Computed values

HSE06+D3 gives Lu2S3 [R-3m] (on the lattice of Sc2S3) a ⟨d$_{NN}$⟩ of 2.573 angstrom and an average Lu-site bond length (6 nearest neighbors) of 2.653 angstrom.

AM05 predicts that CaB$_2$GeO$_6$ [R$\bar{3}$] has a computed minimum direct energy gap of 4.579 eV.

r2SCAN+SOC gives La2YO2 [I4/mmm] (+3.6% uniaxial strain along [100]) a N(E) within ~0.2 eV of E$_F$ of 1.063 states/eV per atom.

MGGAC predicts that Y$_2$Si$_2$Se$_7$ [C2/m] has an electron effective mass of 0.37 m_0.

HSE06+D3 predicts that C$_{12}$H$_{18}$Cd$_2$Cl$_4$N$_6$Se$_2$ [P$\bar{1}$] (remark: doubtful) has an electron effective mass of 2.99 m_0.

MS-PBEl gives Al$_4$Ru$_5$W [P4/mmm] (at 5 GPa) a N(E) within ~0.2 eV of E$_F$ of 0.706 states/eV per atom.

DFT-r2SCAN predicts that Co$_2$RhSc$_3$ [I4/mmm] (I4/mmm atomic arrangement with 56% mixed pairs) (remark: doubtful: the cells may be in different spin or electronic states, so their differences needn't come from the stated change) has a N(E) within ~0.4 eV of E$_F$ of 0.396 states/eV per atom.

DFT-HSE06 predicts that Pb$_2$Pd$_2$Sr [P4/nmm] has a volume of 25.2 Å³ per atom.

PET-OMat-S (machine-learned potential) gives Ga5Al3P6As2 [Cm] a volume of 21.5 Å³ per atom.

DFT-HSE06 predicts that Cu$_2$Co [P$\bar{3}$m1] has a total magnetic moment per atom of 0.66 μB/atom.

MACE-MPA-0 (machine-learned potential) gives ZnSnCl6 [P312] a B$_0$ of 30 GPa.

DFT-PBEsol gives Mg$_2$SrAs$_2$O$_8$ [R$\bar{3}$] a computed band gap E$_g$ of 3.30 eV.